Simulation summary

| crystal | case | method | remark | relative energy of the initial state (zero: separated neutral dangling bond and H2O gas molecule) [eV] | TS energy referenced to the separated reactants, neutral dangling bond and gas-phase H2O [eV] | energy change from the isolated neutral dangling bond and gaseous H2O to the final state [eV] |
|---|---|---|---|---|---|---|
| threefold-coordinated Ge with two Si and one Ge neighbours and an unpaired dangling bond, near SiO2 on relaxed Si0.5Ge0.5(001) | 0.5 Å into the Si0.5Ge0.5 from interface 2, total charge 0, reaction: Ge• + H2O → Ge-OH + H | HISS | one path at one site in one model; the released atom ends up bonded, not free; not checked against measurements | -0.03 | 1.39 | 0.30 |